Crystal; Theory; Remark; log10 of the thermal desorption rate constant k_des in s⁻¹ at 200 °C; log10 of the thermal desorption rate constant k_des in s⁻¹ at 300 °C; log10 of the thermal desorption rate constant k_des in s⁻¹ at 400 °C
HBr on Mo(111); detailed balance with unit sticking on rev-vdW-DF2; this method missed its lab check on binding energies; 10.1; 10.8; 11.3